Computed values

an N dangling bond (backed by two Si and one Ga) near the interface of Si3N4 on the polar faces of Al0.25Ga0.75N, 1.1 Å into the amorphous Si3N4 from interface 1, the metal face, (0001), of Al0.25Ga0.75N against Si3N4, total charge 0, reaction: N-H + H′2 → N-H′ + HH′ / r2SCAN+rVV10 + transition-state theory with a kT/h prefactor (remark: one path at one site in one model; an end point may not be fully relaxed; more than one step, with one saddle converged; not checked against measurements) / log10 k_−1 (k_−1 in s⁻¹, reverse step, ZPE-corrected) at 125 °C -9.2 / log10 k_−1 (k_−1 in s⁻¹, reverse step, ZPE-corrected) at 400 °C 0.1
a regular Zn-O bond near the interface of amorphous Al2O3 on amorphous In3GaZn2O8, 0.6 Å into the amorphous In3GaZn2O8 from interface 2, total charge 0, reaction: Zn-O + H2 → Zn-H + H-O / HISS + transition-state theory with a kT/h prefactor (remark: one path at one site in one model; may include a change elsewhere in the stack; not checked against measurements) / log10 k_−1 (k_−1 in s⁻¹, reverse step, ZPE-corrected) at 125 °C -1.2 / log10 k_−1 (k_−1 in s⁻¹, reverse step, ZPE-corrected) at 400 °C 4.8
a Si dangling bond (backed by three C) near the interface of SiO2 on the polar faces of 4H-SiC (model 3), 0.6 Å into the 4H-SiC from interface 1, the Si face, (0001), of 4H-SiC against SiO2, total charge +1, reaction: Si-H + H on an anion → bare Si + H2 / HSE06 + transition-state theory with a kT/h prefactor (remark: one path at one site in one model; this method missed its lab check) / log10 k_−1 (k_−1 in s⁻¹, reverse step, ZPE-corrected) at 125 °C 7.2 / log10 k_−1 (k_−1 in s⁻¹, reverse step, ZPE-corrected) at 400 °C 9.7
threefold-coordinated Ga with a dangling bond, bonded to two As and one O, near the interface of Al₂O₃ on the Ga-terminated GaAs(001) surface, 0.5 Å into the GaAs from interface 2, the lower cation-terminated (001) face of GaAs against Al2O3, total charge 0, reaction: Ga• + NH3 → Ga-NH2 + H / RPBE + transition-state theory with a kT/h prefactor (remark: one path at one site in one model; the released atom ends up bonded, not free; not checked against measurements) / log10 k_−1 (k_−1 in s⁻¹, reverse step, ZPE-corrected) at 125 °C 9.9 / log10 k_−1 (k_−1 in s⁻¹, reverse step, ZPE-corrected) at 400 °C 11.4
O vacancy near the SiO₂/Si(001) interface (model 2), 1.4 Å into the amorphous SiO2 from interface 1, total charge 0, reaction: Si-Si + H2O → Si-OH + H-Si / r2SCAN+rVV10 + transition-state theory with a kT/h prefactor (remark: one path at one site in one model; not checked against measurements) / log10 k_−1 (k_−1 in s⁻¹, reverse step, ZPE-corrected) at 125 °C -15.9 / log10 k_−1 (k_−1 in s⁻¹, reverse step, ZPE-corrected) at 400 °C -3.9
oxygen vacancy near the a-HfO₂/a-Al₂O₃ interface, 0.9 Å into the amorphous Al2O3 from interface 1, total charge 0, reaction: the O vacancy + H2 → 2 H on its cations / HSE06 + transition-state theory with a kT/h prefactor (remark: one path at one site in one model; the products have a lower arrangement; not checked against measurements) / log10 k_−1 (k_−1 in s⁻¹, reverse step, ZPE-corrected) at 125 °C -2.3 / log10 k_−1 (k_−1 in s⁻¹, reverse step, ZPE-corrected) at 400 °C 4.1
regular O site near the interface between amorphous InGaZnO₄ and amorphous SiO₂ on top of it, 5.6 Å into the amorphous SiO2 from interface 1, total charge +1, reaction: O-H → H on another O, sought towards the channel's middle / HISS + transition-state theory with a kT/h prefactor (remark: one path at one site in one model; the products have a lower arrangement; not checked against measurements) / log10 k_−1 (k_−1 in s⁻¹, reverse step, ZPE-corrected) at 125 °C 5.3 / log10 k_−1 (k_−1 in s⁻¹, reverse step, ZPE-corrected) at 400 °C 8.7
near-interface Si dangling bond with three O back-bonds at SiO₂/Si-strained Si₀.₅Ge₀.₅(001), 3.6 Å into the amorphous SiO2 from interface 2, total charge 0, reaction: Si• + H2O → Si-OH + H / r2SCAN+rVV10 + transition-state theory with a kT/h prefactor (remark: one path at one site in one model; an end point may not be fully relaxed; not checked against measurements) / log10 k_−1 (k_−1 in s⁻¹, reverse step, ZPE-corrected) at 125 °C 3.3 / log10 k_−1 (k_−1 in s⁻¹, reverse step, ZPE-corrected) at 400 °C 7.4
oxygen vacancy near the a-HfO₂/a-InGaZn₄O₇ interface, 1.8 Å into the amorphous InGaZn4O7 from interface 1, total charge 0, reaction: the O vacancy + H2 → 2 H on its cations / RPBE + transition-state theory with a kT/h prefactor (remark: one path at one site in one model; more than one step, with one saddle converged; not checked against measurements) / log10 k_−1 (k_−1 in s⁻¹, reverse step, ZPE-corrected) at 125 °C 3.8 / log10 k_−1 (k_−1 in s⁻¹, reverse step, ZPE-corrected) at 400 °C 7.7
a Ga dangling bond (backed by three N) near the interface of SiO2 on the polar faces of GaN, 0.7 Å into the GaN from interface 1, the Ga face, (0001), of GaN against SiO2, total charge 0, reaction: among the atoms of Ga• + HF, a step that breaks Ga-O, Ga-F, Ga-O and O-H and forms Ga-F and H-H / HISS + transition-state theory with a kT/h prefactor (remark: one path at one site in one model; a more direct path may be much lower; an end point may not be fully relaxed; may include a change elsewhere in the stack; more than one step, with one saddle converged; not checked against measurements) / log10 k_−1 (k_−1 in s⁻¹, reverse step, ZPE-corrected) at 125 °C 3.0 / log10 k_−1 (k_−1 in s⁻¹, reverse step, ZPE-corrected) at 400 °C 7.3
regular silicon-oxygen bond near the interface of amorphous La₂O₃ on amorphous SiO₂, 2.7 Å into the amorphous SiO2 from interface 1, total charge 0, reaction: Si-O + a free H atom → Si• + H-O / r2SCAN+rVV10 + transition-state theory with a kT/h prefactor (remark: one path at one site in one model; an end point may not be fully relaxed; may include a change elsewhere in the stack; more than one step, with one saddle converged; not checked against measurements) / log10 k_−1 (k_−1 in s⁻¹, reverse step, ZPE-corrected) at 125 °C 9.7 / log10 k_−1 (k_−1 in s⁻¹, reverse step, ZPE-corrected) at 400 °C 11.3
oxygen vacancy near the a-HfO₂/a-In₃GaZn₂O₈ interface, 1.2 Å into the amorphous HfO2 from interface 2, total charge +1, reaction: H in the O vacancy → the vacancy + H on a nearby anion / r2SCAN + transition-state theory with a kT/h prefactor (remark: one path at one site in one model; the products have a lower arrangement; not checked against measurements) / log10 k_−1 (k_−1 in s⁻¹, reverse step, ZPE-corrected) at 125 °C 10.9 / log10 k_−1 (k_−1 in s⁻¹, reverse step, ZPE-corrected) at 400 °C 11.9